First-principles data

r2SCAN on HSE06 geometries run on 4H-silicon carbide, B_Si-Ge_Si complex, 4H polytype, charge 0, spin 1/2, on the hexagonal site of Si and the hexagonal site of Si, about C1 symmetry, nucleus: Si with 4 C at 1.86 to 1.89 Å, 1.86 Å from the atom with the most spin, the lower in isotropic coupling's size of 2 such (remark: the isotropic part lacks core polarization) finished: ²⁹Si isotropic hf coupling (A_xx + A_yy + A_zz)/3 = 24.8 MHz, A_dip(²⁹Si) (A∥ = A_iso + 2A_dip) = 0.49 MHz
PBEsol on HSE06 geometries run on orthorhombic hafnia in Pca2_1, no. 29, Si_Hf-V_O complex, charge +1, spin 1/2, on the O site with 4 Hf at a mean 2.18 Å, about C1 symmetry, nucleus: Si with 5 O at 1.74 to 1.86 Å, part of the defect, 3.77 Å from the atom with the most spin (remark: the electron may be partly the host's own; the isotropic part lacks core polarization) finished: ²⁹Si isotropic hf coupling (A_xx + A_yy + A_zz)/3 = -7.87 MHz, A_dip(²⁹Si) (A∥ = A_iso + 2A_dip) = -0.36 MHz
DD-PBE0 on HSE06 geometries run on zinc-blende SiGe, Cd_Si, an ordered alloy, charge 0, spin 1, about C3v symmetry, nucleus: Si with 4 Ge at 2.38 to 2.41 Å, 2.38 Å from the atom with the most spin, mean of 6 alike (remark: the ground state is unsure; probably depends on the cell's size; the isotropic part lacks core polarization) finished: ²⁹Si isotropic hf coupling (A_xx + A_yy + A_zz)/3 = -0.37 MHz, A_dip(²⁹Si) (A∥ = A_iso + 2A_dip) = -1.83 MHz
PBEsol on HSE06 geometries run on diamond cubic Si in Fd-3m, As on Si's site next to S on Si's site, charge 0, spin 1/2, about Cs symmetry, nucleus: Si with 4 Si at 2.36 to 2.37 Å, 5.87 Å from the atom with the most spin, mean of 2 alike (remark: the cell is far too small for this state; the isotropic part lacks core polarization) finished: ²⁹Si isotropic hf coupling (A_xx + A_yy + A_zz)/3 = -20.1 MHz, A_dip(²⁹Si) (A∥ = A_iso + 2A_dip) = -0.43 MHz
DD-PBE0 on HSE06 geometries run on alpha-quartz silicon dioxide in P3_221, no. 154, Hf_Si-Mg_Si complex, charge -1, spin 1/2, about C1 symmetry, nucleus: Si with 4 O at 1.58 to 1.62 Å, 4.99 Å from the atom with the most spin (remark: HSE06, which gave the structure, may spread the hole too far; the isotropic part lacks core polarization) finished: ²⁹Si isotropic hf coupling (A_xx + A_yy + A_zz)/3 = -0.61 MHz, A_dip(²⁹Si) (A∥ = A_iso + 2A_dip) = -0.21 MHz
r2SCAN on HSE06 geometries run on zircon (ZrSiO4), Al_Si-Y_Zr complex, charge -1, spin 1/2, about Cs symmetry, nucleus: Si with 4 O at 1.61 to 1.63 Å, 4.02 Å from the atom with the most spin (remark: the isotropic part lacks core polarization) finished: ²⁹Si isotropic hf coupling (A_xx + A_yy + A_zz)/3 = 0.79 MHz, A_dip(²⁹Si) (A∥ = A_iso + 2A_dip) = -0.19 MHz
PBEsol on HSE06 geometries run on HfSiO4 in I41/amd, Si on Hf's site next to Si on Hf's site, charge +1, spin 1/2, about C1 symmetry, nucleus: Si with 4 O at 1.61 to 1.70 Å, 1.7 Å from the atom with the most spin (remark: the isotropic part lacks core polarization) finished: ²⁹Si isotropic hf coupling (A_xx + A_yy + A_zz)/3 = 27.2 MHz, A_dip(²⁹Si) (A∥ = A_iso + 2A_dip) = -0.69 MHz
PBEsol on HSE06 geometries run on Si2N2O in Cmc21, Ni on Si's site, charge -2, spin 1, about C1 symmetry, nucleus: Si with 1 O at 1.65 Å and 3 N at 1.65 to 1.75 Å, 3.04 Å from the atom with the most spin (remark: the isotropic part lacks core polarization) finished: ²⁹Si isotropic hf coupling (A_xx + A_yy + A_zz)/3 = 1.77 MHz, A_dip(²⁹Si) (A∥ = A_iso + 2A_dip) = 0.53 MHz
PBEsol on HSE06 geometries run on β-silicon nitride, C_Si-Ti_Si complex, charge -3, spin 1/2, about C1 symmetry, nucleus: Si with 4 N at 1.70 to 1.76 Å, 2.95 Å from the atom with the most spin (remark: the isotropic part lacks core polarization) finished: ²⁹Si isotropic hf coupling (A_xx + A_yy + A_zz)/3 = -8.97 MHz, A_dip(²⁹Si) (A∥ = A_iso + 2A_dip) = -0.93 MHz
PBEsol on HSE06 geometries run on monoclinic ZrO2 in P21/c, Nb on Zr's site next to Si on Zr's site, charge 0, spin 1/2, about C1 symmetry, nucleus: Si with 4 O at 1.64 to 1.72 Å, part of the defect, 3.8 Å from the atom with the most spin (remark: the isotropic part lacks core polarization) finished: ²⁹Si isotropic hf coupling (A_xx + A_yy + A_zz)/3 = -4.32 MHz, A_dip(²⁹Si) (A∥ = A_iso + 2A_dip) = -0.39 MHz